Simulation summary

Task: estimate the PET-OMat-S (machine-learned potential) result for Cr₅NiSe₈ (P2/m).
Answer: Voigt–Reuss–Hill shear modulus 31.93 GPa, Young's modulus E in the Hill approximation 81.11 GPa, Voigt-Reuss-Hill Poisson ratio ν_VRH 0.270, longitudinal acoustic velocity (polycrystalline average) 4.157 km s⁻¹, isotropic aggregate V_S 2.333 km s⁻¹ and Debye temperature (elastic) 288.6 K

Task: estimate the DFT (PBEsol) result for SrAg₂Se₂ (C2/c) (lattice fixed to that of SrAg₂Te₂).
Answer: electron effective mass m* 0.15 m_0